Computed values

Compound  Space group  Theory  Remark  E_form [eV/atom]
Nb4Ge3Sn  Pm  PBEsol  -  -0.02
orthorhombic TaNi5  No. 65  rev-vdW-DF2  -  -0.25
trigonal Cd2SnS2Te  No. 156  PET-OMAD-S (machine-learned potential)  -  -0.36
monoclinic K2ScSbTe4  No. 10  r²SCAN  -  -1.06
tetragonal Ba2PtSe  No. 123  PBEsol  -  -1.24
Zn2PbO4  Cmmm  SevenNet-0 (machine-learned potential)  -  -1.17
tetragonal InSc  No. 123  HSE06  doubtful: it includes the strain energy of another functional's geometry  -0.52
cubic CuAl3  No. 223  HSE06  -  0.01
trigonal ordered MoS0.25Te1.75  No. 156  rVV10  -  -0.25
InPCl6  P312  PET-MAD-S 1.6+D3(BJ) (machine-learned potential)  -  -1.00
rhombohedral Ti2Cu3Ga  No. 166  r2SCAN+D3(BJ)-ATM  -  -0.27
rhombohedral Al2GaSb3  No. 146  LDA  -  -0.14
rhombohedral Sr2NCl  No. 166  HSE06  doubtful: it includes the strain energy of another functional's geometry  -1.49
HfNi2Cu  I-4m2  PBEsol  -  -0.38
orthorhombic TlCu2Bi  No. 59  r²SCAN  -  0.17
Ti2Co  I4/mcm  PBEsol  -  -0.29
Mg3PdGa2Al3  P-62m  r²SCAN  -  -0.33
tetragonal BaMg2Au2  No. 139  PBEsol  -  -0.60
Ag2Pt5  I4/mmm  vdW-DF2  doubtful: it includes the strain energy of another functional's geometry  0.16
InGaB2As4  Amm2  vdW-DF-C09  doubtful: it includes the strain energy of another functional's geometry  0.11
tetragonal Cs2MgPbSe4  No. 121  PBEsol  -  -0.86
In2PSb  R3m  MACE-MPA-0 (machine-learned potential)  -  -0.12
orthorhombic BaPtAu4  No. 65  r²SCAN  -  -0.55
orthorhombic ordered Cd0.75Zn0.25O  No. 65  AM05  -  -1.15
MgSn2Zn2O5  R3m  r²SCAN  -  -1.50
Ti4W  I4/m  HSE06  -  0.08
half-Heusler LiAlGe  -  PET-OMAD-S (machine-learned potential)  -  -0.30
tetragonal YCuNiP2  No. 119  PBEsol  -  -0.90
trigonal GaPSiS  No. 156  r2SCAN+D3(BJ)  -  -0.48
tetragonal Zn2SnGeAs4  No. 82  PBEsol  -  -0.13
orthorhombic HfV2O  No. 65  r²SCAN  -  -1.17
Cu2InGaSe2S2  Fmm2  r2SCAN+SOC  -  -0.62